First-principles data

GGA-PBE gives a sheet of Mo4Te5Se3 (remark: doubtful: the cell and its end members may not have kept one structure) an energy of mixing from MoSe2 and MoTe2 as such sheets of 8.735 meV/atom. GGA-PBE predicts that Li2TaNbO6 (Amm2) has a static permittivity of 10.